First-principles data

[HSE06 on r2SCAN+rVV10 geometries] single-layer GaSe-structured AlTe atop a polar single layer of α-In2Se3-structured In2S3, GaSe-type AlTe on the polar layer's sixfold side, polar-layer dipole pointing away from it, 1×1 on 1×1, polar layer strained to fit (remark: not checked against measurements): valence band edge of GaSe-type AlTe relative to the vacuum below the polar layer = -4.583 eV, conduction band edge of GaSe-type AlTe relative to the vacuum below the polar layer = -2.241 eV